Simulation summary

formula & case & functional & remark & energy of the segregated solute minus that of the solute on a substitutional site in bulk W [eV] \\
\hline
Mg impurity at the Σ9 (114)[1$\bar{1}$0] symmetric tilt grain boundary in body-centered cubic W & substituting for W 2.7 Å from the boundary plane, one solute atom per 0.85 nm² & r2SCAN & this method missed its lab check & 0.00 \\